Computed values

Compound & Symmetry & System & Method & Remark & Result \\
\hline
HfO4Zr & #4 & C interstitial, alloy with an ordered atomic arrangement & DD-RSH-CAM & - & d_min(C–O), q = +4 1.25 Å; d_min(C–O), q = +2 1.28 Å; d_min(C–O), q = +1 1.34 Å; d_min(C–O), q = 0 1.28 Å; d_min(C–O), q = -1 1.38 Å; d_min(C–O), q = -2 1.44 Å \\
one Sb atom on free-standing monolayer h-BN with a four-atom hole (one N and its three neighbours) & - & - & r²SCAN+rVV10 & this method missed its lab check & depth of the deepest binding site below the free-atom energy (positive if bound) 6.88 eV; energy change on moving one Sb atom from the bulk to its most stable site -4.08 eV; most favorable site energy, adatom on the perfect sheet as reference -6.71 eV \\
acac adsorbed on Al/Rh-terminated RhAl(110) & - & acac: acetylacetonate & rev-vdW-DF2 & - & total net Bader charge summed over the adsorbate atoms -1.28 e; work function change upon adsorption at one adsorbate per 1.01 nm² -0.88 eV; wavenumber of the stiffest harmonic adsorbate mode 3049 cm^-1 \\
H2 dissociation (H2* → 2 H*) on Ru(10-15) with 5.9 preadsorbed C2H5 per nm² & - & 1.35 nm² surface supercell & harmonic transition-state theory on RPBE//rev-vdW-DF2 & the layer rearranges into a lower form than its reference; the barrier may be too high, as the path starts above the reactants' lowest state; counts from the reactant's rearranged layer; the top may be too high, as its layer is in a higher form than the reactant's; the search may have missed a lower arrangement of the layer & log10 k_b (s⁻¹ per site, unit coverages) at 300 °C -0.8 \\